First-principles data

Within transition-state theory on rev-vdW-DF2//r²SCAN+rVV10, the etch step (*O)Si(OH)3 + H2O(g) → *OH + Si(OH)4(g) (H2O breaking the last Si-O back bond, with a neighbouring group of the surface as the proton's relay; once the site has reacted with 2 H2O) on α-quartz SiO2(10-10) surface with 7.6 vicinal Si-OH groups per nm² (1.31 nm² surface cell) (remark: r2SCAN+rVV10 missed its lab check on barriers) is found to have a log10 reaction rate (s⁻¹ per free site, from gas, 1 Torr, 250 °C) of -9.6, a log10 reaction rate (s⁻¹ per free site, from gas, 1 Torr, 600 °C) of -5.3, a log10 of the rate constant in s⁻¹ for passage from the adsorbed state through the TS at 25 °C of -18.2, a log10 of the rate constant in s⁻¹ for passage from the adsorbed state through the TS at 250 °C of -5.1 and a log10 of the rate constant in s⁻¹ for passage from the adsorbed state through the TS at 600 °C of 1.9.